Simulation summary

formula & system & theory & remark & result \\
\hline
a-SiO$_{2}$ with an OH site density of 4.1 sites/nm² & tris(cyclopentadienyl)lanthanum adsorbed on a full inhibitor layer of (dimethylamino)trimethylsilane (bound by SiMe3(NMe2) + H* → SiC3H9* + C2H7N; 2.8 per nm²), 1.45 nm² periodic slab model & transition-state theory on optB88-vdW//r²SCAN+rVV10 & not checked against measurements; one patch of a glass that a learned potential made; the slab has a lower form; with estimated vibrations & Arrhenius activation energy E$_{a}$,des for desorption of the intact molecule, T = 250 °C 0.99 eV; log10 of the rate constant for non-dissociative desorption in s⁻¹ at 150 °C 5.8; log10 of the rate constant for non-dissociative desorption in s⁻¹ at 250 °C 8.0; log10 of the rate constant for non-dissociative desorption in s⁻¹ at 350 °C 9.6 \\
amorphous TiO2 with 4.1 OH per nm², carrying the product of O-H* + Mo(MeCp)(CO)2(NO) → O-Mo(CO)2(NO)* + MeCpH & reaction Mo(CO)2(NO)* + H2 → Mo(CO)(NO)(H2)* + CO, in-plane cell area 1.46 nm², pressure of the gas 10 Pa & transition-state theory on r²SCAN+rVV10 & not checked against measurements; one patch of a glass that a learned potential made; with estimated vibrations & log10(A / s⁻¹) for the reaction from the adsorbed state at 250 °C 14.1; log10 of the surface reaction rate constant relative to the adsorbed state, k in s⁻¹, T = 250 °C -5.9 \\
clean (111) facet of Cu & reaction Hf(NMe2)4 → Hf(NMe2)3* + NMe2* (Hf(NMe2)4 = tetrakis(dimethylamido)hafnium) at a full inhibitor layer of isopropanol (bound by iPrOH → C3H7O* + ½ H2; 3.4 per nm²), less one molecule per cell,, in-plane cell area 1.48 nm², pressure of the gas 10 Pa & transition-state theory on optB88-vdW//r²SCAN+rVV10 & not checked against measurements; an unconfirmed saddle; the inhibitors move aside, over an unknown barrier; the product can fall back, so it assumes a further step that takes 1 s; with estimated vibrations & log10 of the net turnover frequency in s⁻¹ at 150 °C, neglecting competing reactions -22.9; log10 of the net turnover frequency in s⁻¹ at 250 °C, neglecting competing reactions -22.1; log10 of the net turnover frequency in s⁻¹ at 350 °C, neglecting competing reactions -21.5 \\
amorphous Al2O3 with 7.2 OH per nm², carrying the product of O-H* + MoOF4 → O-MoOF3* + HF & reaction MoOF3* + H2 → MoHOF2* + HF, 1.11 nm² cell & optB88-vdW//r²SCAN+rVV10 & not checked against measurements; a lower path may exist; one patch of a glass that a learned potential made; the slab has a lower form & activation energy from the adsorbed state 1.38 eV; ΔE$_{TS}$ (vs. separated reactants) 1.28 eV \\
bare TiN(100) & bis(ethylcyclopentadienyl)ruthenium adsorbed on a full inhibitor layer of phenylphosphonic acid (bound by PhPO3H2 → PC6H6O3* + ½ H2; 4.5 per nm²), less one molecule per cell,, 1.78 nm² cell, gas at 10 Pa & transition-state theory on r²SCAN+rVV10 & not checked against measurements; with estimated vibrations & log10 θ$_{eq}$ of the intact molecule at 250 °C, neglecting reactions -8.3 \\
bare TaN(100), cubic phase, distorted & HfCl4 adsorbed on a full inhibitor layer of bis(dimethylamino)dimethylsilane (bound by SiMe2(NMe2)2 → SiC4H12N* + C2H6N*; 1.3 per nm²), 1.54 nm² periodic slab model & transition-state theory on optB88-vdW//r²SCAN+rVV10 & not checked against measurements; its electronic state is in doubt; the ideal slab's distortion is peculiar to this cell; with estimated vibrations & Arrhenius activation energy E$_{a}$,des for desorption of the intact molecule, T = 250 °C 1.41 eV; log10 of the rate constant for non-dissociative desorption in s⁻¹ at 150 °C 1.2; log10 of the rate constant for non-dissociative desorption in s⁻¹ at 250 °C 4.4; log10 of the rate constant for non-dissociative desorption in s⁻¹ at 350 °C 6.6 \\
clean (110) facet of W & reaction Hf(NMe2)4 → C8H23HfN4* + H* (by C-H scission; Hf(NMe2)4 = tetrakis(dimethylamido)hafnium) at a full inhibitor layer of phenylphosphonic acid (bound by PhPO3H2 → PC6H6O3* + ½ H2; 2.0 per nm²), 1.48 nm² periodic slab model & optB88-vdW//r²SCAN+rVV10 & not checked against measurements; an unconfirmed saddle; other bonds change too; the true top may be higher & ΔE$_{TS}$ (vs. separated reactants) -0.99 eV; inhibitor-induced shift in transition-state energy (inhibited minus uninhibited surface, each at its best site) 1.93 eV \\
a-Si$_{3}$N$_{4}$ slab terminated by NH$_{2}$ (4.3 nm⁻²) and NH (4.3 nm⁻²) & bis(ethylcyclopentadienyl)ruthenium adsorbed on a full inhibitor layer of (3-aminopropyl)triethoxysilane (bound by APTES → SiC9H22NO3* + H*; 1.7 per nm²), less one molecule per cell,, 1.16 nm² periodic slab model & transition-state theory on optB88-vdW//r²SCAN+rVV10 & not checked against measurements; one patch of a glass that a learned potential made; the slab has a lower form; with estimated vibrations & Arrhenius activation energy E$_{a}$,des for desorption of the intact molecule, T = 250 °C 1.40 eV; log10 of the rate constant for non-dissociative desorption in s⁻¹ at 150 °C 1.5; log10 of the rate constant for non-dissociative desorption in s⁻¹ at 250 °C 4.8; log10 of the rate constant for non-dissociative desorption in s⁻¹ at 350 °C 6.9 \\
a-HfO$_{2}$ with an OH site density of 6.7 sites/nm² & reaction O-H* + Hf(OiPr)4 → O-Hf(OiPr)3* + iPrOH (Hf(OiPr)4 = tetraisopropoxohafnium) at a full inhibitor layer of aniline (bound by aniline + OH* → C6H6N* + H2O; 4.2 per nm²), less one molecule per cell,, in-plane cell area 1.19 nm², pressure of the gas 10 Pa & transition-state theory on HSE06-D3(BJ)//r²SCAN+rVV10 & not checked against measurements; crowded by its periodic images; from a constrained structure, not a true saddle; one patch of a glass that a learned potential made; the true top may be higher; with estimated vibrations & log10 of the surface reaction rate constant relative to the adsorbed state, k in s⁻¹, T = 250 °C -0.3 \\
clean (111) facet of Ir & reaction Ru(EtCp)2 → C14H17Ru* + H* (by C-H scission; Ru(EtCp)2 = bis(ethylcyclopentadienyl)ruthenium), 1.02 nm² periodic slab model & r²SCAN+rVV10 & crowded by its periodic images & partial charge of the reacting Ir atom at the transition state from Bader analysis 0.07 e; partial charge of the reacting C atom at the transition state from Bader analysis -0.23 e; partial charge of the reacting H atom at the transition state from Bader analysis 0.04 e \\
wurtzite ZnO(0001) surface hydroxylated with 5.6 OH/nm² at bridging sites & reaction [C6H6N]* + MoCl5 → Cl* + [C6H6N]MoCl4 at a full inhibitor layer of aniline (bound by aniline + OH* → C6H6N* + H2O; 4.9 per nm²), less one molecule per cell,, 1.44 nm² periodic slab model & rev-vdW-DF2//r²SCAN+rVV10 & not checked against measurements; from a constrained structure, not a true saddle; the adsorbed precursor is ionized, so this holds only at about one per cell; the polar slab has an unscreened field; the reference layer relaxed to a lower form & activation energy from the adsorbed state 1.77 eV \\
clean (10-10) facet of Ru & reaction MoCl5 → MoCl4* + Cl*, 0.92 nm² periodic slab model & r²SCAN+rVV10 & not checked against measurements; r2SCAN+rVV10's magnetism here may be an artefact & energy change of reaction from isolated reactants to adsorbed products -8.13 eV \\
4H-SiC(0001) with 1 ML of OH (one atop each surface Si) & reaction O-H* + Hf(MeCp)2Me(OMe) → O-Hf(MeCp)2(OMe)* + CH4 (Hf(MeCp)2Me(OMe) = methoxo(methyl)bis(methylcyclopentadienyl)hafnium), in-plane cell area 0.98 nm², pressure of the gas 10 Pa & transition-state theory on r²SCAN+rVV10 & not checked against measurements; on the hexagonally stacked one of this polytype's two terraces & E$_{A}$ (Arrhenius) for volatile product desorption at 250 °C 0.07 eV; log10 of the prefactor of desorption of the gaseous product in s⁻¹ at 250 °C 13.4; base-10 logarithm of the product desorption rate constant in s⁻¹ at 250 °C 12.7 \\
wurtzite CoO(0001) with 5.7 bridging OH per nm² (a model of native cobalt oxide) & reaction C6H11* + H2O → C6H12O + H* at a full inhibitor layer of 3-hexyne (bound by hexyne + H* → C6H11*; 2.8 per nm²), in-plane cell area 1.40 nm², pressure of the gas 10 Pa & transition-state theory on optB88-vdW//r²SCAN+rVV10 & r2SCAN+rVV10 missed its lab check on layers' densities and losses; a higher saddle may lie on the way; a lower path may exist; includes a rearrangement of the surface; this method nearly closes the oxide's gap; with estimated vibrations & log10 of the surface reaction rate constant relative to the adsorbed state, k in s⁻¹, T = 250 °C -5.9 \\